At the r2SCAN's harmonic phonons, and in part a learned potential's expansion of a structure that it relaxed and DFT didn't level, monticellite (CaMgSiO4) shows a zero-point renormalization of the band gap (r2SCAN phonons) of -715 meV, an E_g(300 K) − E_g(static) with r2SCAN phonons of -860 meV and a dE_g/dT near 300 K (r2SCAN phonons) of -0.959 meV/K. At the r2SCAN's harmonic phonons, and in part a learned potential's expansion of a structure that it relaxed and DFT didn't level, AgZn6AlTe2S6 [No. 8] shows a zero-point renormalization of the band gap (r2SCAN phonons) of -110 meV, an E_g(300 K) − E_g(static) with r2SCAN phonons of -204 meV and a dE_g/dT near 300 K (r2SCAN phonons) of -0.478 meV/K. At the r2SCAN's harmonic phonons, and in part a learned potential's expansion of a structure that it relaxed and DFT didn't level, magnesium boride (MgB4) [No. 62] shows a zero-point renormalization of the band gap (r2SCAN phonons) of -103 meV, an E_g(300 K) − E_g(static) with r2SCAN phonons of -135 meV and a dE_g/dT near 300 K (r2SCAN phonons) of -0.187 meV/K.